Crystal, Symmetry, System, Theory, Remark, Overall reaction energy per atom removed [eV]
bulk NiCl2, R-3m, etch reaction NiCl2(s) + 2 iPrOH(g) → Ni(OiPr)2(g) + 2 HCl(g), rev-vdW-DF2//r2SCAN+rVV10, only r2SCAN+rVV10 has a lab check's verdict, 3.08
rutile-structured SnO2(110) after surface fluorination to 9.3 F/nm², -, "reaction Sn* + 4 F* + 4 Sn(acac)2(g) → Sn vacancy + Sn(acac)4(g) + 4 SnF(acac)(g) at a top Sn atom (originally bonded to 5 O and 1 F), 1.29 nm² cell", HSE06-D3(BJ)//r2SCAN+rVV10, r2SCAN+rVV10 missed its lab check on which materials etch; sensitive to the slab's thickness, 5.30
adatom-bearing Cu(111), -, "reaction Cu* + HCl(g) + CNCH3(g) → CuCl(CNCH3)(g) + 0.5 H2(g) at the added Cu atom (originally bonded to 3 Cu), 1.37 nm² cell", rev-vdW-DF2//r2SCAN+rVV10, not checked against measurements, -1.28
MgF2 (110), -, "reaction Mg* + 2 F* + H2(g) → Mg vacancy + MgHF(g) + HF(g) at a top Mg atom (originally bonded to 5 F), 1.58 nm² cell", HSE06-D3(BJ)//r2SCAN+rVV10, r2SCAN+rVV10 missed its lab check on which materials etch, 7.46